r²SCAN+rVV10 predicts that the ligand transfer F* + In(CH3)3 → CH3* + InF(CH3)2, which hands CH3 to a top Hf atom (originally bonded to 5 F and 1 O) on a-HfO2 with 6.7 F/nm² (1.19 nm² supercell) (remark: one patch of a glass that a learned potential made; the surface is metastable, as it has a lower form) has an interatomic C-Hf distance in the activated complex (bond made by the reaction) of 2.31 Å, an interatomic In-F distance in the activated complex (bond made by the reaction) of 2.17 Å, an In-C separation at the saddle point (bond broken in the reaction) of 2.94 Å and a lower bound on the imaginary frequency of the transition state of 24 cm^-1.